low quartz (SiO2), pair made of a C substitutional on Si and a Hf substitutional on Si, charge +1, spin 1/2, about C1 symmetry, nucleus: Si with 4 O at 1.60 to 1.62 Å, 3.38 Å from the atom with the most spin / DD-PBE0 on HSE06 geometries (remark: the isotropic part lacks core polarization) / ²⁹Si isotropic hyperfine coupling constant 1.33 MHz / axial component b of the ²⁹Si hyperfine tensor (A∥ = a + 2b) -0.49 MHz
diamond-cubic Ge, pair made of an In substitutional and a lattice vacancy, total spin moment of 1 μB in the -2 charge state and 0 μB in the -3 charge state / hybrid DFT (HSE06) (remark: it has rearranged away from the named sites; depends on the cell's size; such energies were too low in their lab check) / vertical emission energy for recombination of a conduction band electron with the defect in charge state -2 0.18 eV / vertical optical ionization energy, electron to the conduction band, initial charge state -3 0.22 eV / vertical emission energy for radiative capture of a hole by the defect in charge state -3 0.57 eV / optical ionization energy (vertical) for hole detrapping from charge -2 0.61 eV
gallium in place of an zirconium atom in amorphous ZrB2, unweighted average over sites / RPBE on r2SCAN geometries (remark: not checked against measurements; a learned potential made the glass; some hops differ from the host atom's; sites were chosen for an easy hop of the host's atom) / solute–vacancy binding energy for an adjacent Zr vacancy (positive = attraction) 0.21 eV
wurtzite GaN (space group P63mc), Cd on Ga's site next to Ge on Ga's site, charge +1, spin 1/2, about C1 symmetry, nucleus: Cd with 4 N at 2.13 to 2.27 Å, part of the defect, 2.27 Å from the atom with the most spin / DD-PBE0 on HSE06 geometries / Voronoi spin population of the atom 0.041 electrons
diffusion of titanium along the Σ3 (112)[1-10] symmetrical tilt grain boundary in face-centered cubic copper / DFT (r2SCAN) (remark: this method missed its lab check) / activation enthalpy of diffusion in the [1-10] direction, including any defect formation enthalpy 1.32 eV / activation enthalpy of diffusion in the [11-1] direction, including any defect formation enthalpy 1.75 eV / minimum activation energy over directions, referenced to bulk diffusion -0.55 eV / ΔQ + E_seg for the direction of lowest activation energy, with ΔQ = Qgb − Q_bulk -0.74 eV
amorphous In-Ga-Zn oxide (In:Ga:Zn = 2:3:1), O atom (bonded to 1 In and 2 Ga; 3.81 Å from the defect) at an O vacancy holding one H (charge +1; as H on metal; the missing O was bonded to 1 In and 2 Ga; nearest metals Ga at 1.6 Å, In at 2.5 Å, Ga at 2.8 Å, Ga at 2.8 Å and In at 3.2 Å) / DFT (r2SCAN) (remark: not checked against measurements; a learned potential made the glass; includes a lasting rearrangement of the glass; without the cell's charged background, about 0.2 eV higher per unit of positive charge; with the core hole its sign may differ) / initial-state contribution to the O 1s binding energy shift from the average over O atoms in the defect-free film 0.33 eV / initial-state O 1s core-level shift (CLS) from the same atom's binding energy in the pristine structure 0.02 eV
SiH4* + Cl* → SiH3* + HCl* over Mo(321) at an Cl precoverage of 7.2 per nm², simulation cell of 1.11 nm² in the surface plane / rev-vdW-DF2 (remark: this method missed its lab check on clean surfaces' barriers; the barrier may be far too high, as the path may not begin at the reactant's lowest pose; the layer rearranges into a higher form than its reference, and a lower one may exist; the path's real top is probably higher; a lower path, on which other bonds change too, may exist; only an estimate, as no saddle converged) / reverse activation barrier from the separately adsorbed products 2.48 eV
clean β-Si3N4(0001) surface, C atom (bonded to H, O and 2 C; one of 4 alike) of intact adsorbed Ti(OiPr)4, surface concentration Γ = 0.67 nm⁻² / r2SCAN+rVV10 (remark: the surface is metastable, as it has a lower form) / internuclear distance of the carbon-hydrogen bond 1.09 Å / internuclear distance of the carbon-oxygen bond 1.43 Å / d_C-C 1.52 Å / Δz above the uppermost heavy atom of the adsorbate-free surface 3.0 Å
beryllium in place of an tantalum atom in amorphous Ni50Ta50, unweighted average over sites / DFT (r2SCAN) (remark: not checked against measurements; a learned potential made the glass; only 2 sites gave a value) / site-substitution energy against elemental bulk Be and Ta -0.04 eV
monoclinic ZrO2 (space group P2_1/c), Ir substitutional on Zr, charge +2, spin 3/2, about C1 symmetry, nucleus: Ir with 6 O at 1.87 to 2.01 Å, part of the defect and with the most spin / r2SCAN on HSE06 geometries / Voronoi spin population of the atom 1.534 electrons
HfO2 (polar orthorhombic, No. 29) doped with La and V on 3.12% and 3.12% of the cation sites respectively, stress-free, one Hf30LaVO64 SQS, homogeneous ferroelectric reversal, oxygen shifting across the cation planes via the Pbcm phase / r2SCAN+rVV10 (remark: not checked against measurements) / energy barrier for polarization reversal 149.5 meV per formula unit / ΔE(reversed − initial), same dopant site occupancy -1.0 meV per formula unit / Ps = ΔP/2 along the c axis 71.8 μC/cm2
amorphous In-Ga-Zn-O (In:Ga:Zn = 1:4:1), hydroxyl's O at interstitial H (charge +1) / HSE06 on r2SCAN geometries (remark: such values missed their lab check; a learned potential made the glass; some sites include a lasting rearrangement of the glass) / average absolute ¹⁷O quadrupole coupling constant C_Q for the 6 sites where O is bonded to 1 In and 1 Ga 7.14 MHz / average absolute ¹⁷O quadrupole coupling constant C_Q for the 3 sites where O is bonded to 1 In and 2 Ga 3.88 MHz / mean absolute value of C_Q(O-17) over the 4 sites bonded to 1 In, 1 Ga plus 1 Zn 5.29 MHz
C (space group Fd-3m), Be on C's site next to O on C's site, net spin 1 μB at charge -1 and 0 μB at charge -2 / DD-r2SCAN (remark: other motions may carry the capture; such barriers missed their lab check, and real ones can be far lower) / ΔEb for e⁻ capture (Marcus), initial charge state -1 0.32 eV
Cl_O in amorphous In-Ga-Zn-O (In:Ga:Zn = 3:2:1), on the oxygen site formerly bound to gallium at 1.89 Å, zinc at 1.94 Å and indium at 2.18 and 2.49 Å, Fermi energy at the conduction band edge, with respect to ½Cl2 and ½O2 / HSE06 (relaxed in HSE06) (remark: a learned potential made the glass; not checked against measurements; one site in one model; includes a lasting rearrangement of the glass) / E_f (q = +1) 2.00 eV
a Si dangling bond (backed by two Si and one O) near the interface of Al2O3 on Si(001), 0.6 Å into the Si from interface 1, the upper (001) face of Si against Al2O3, total charge 0, reaction: Si• + HF → Si-F + H / HISS (remark: one path at one site in one model; not checked against measurements) / reaction energy ΔEr with non-interacting reactants and non-interacting products 0.06 eV
Al-substituted ZrO2 in the tetragonal P42/nmc structure (6.25% of cation sites, filled layer by layer in adjacent planes normal to the polar phase's c axis) with charge-balancing vacancies on 1.56% of the O sublattice, fully relaxed Zr30Al2O63 supercell / r2SCAN+rVV10 (remark: not checked against measurements) / pseudocubic lattice parameter, shortest axis 5.063 Å / length of the middle pseudocubic axis 5.069 Å / longest pseudocubic axis 5.184 Å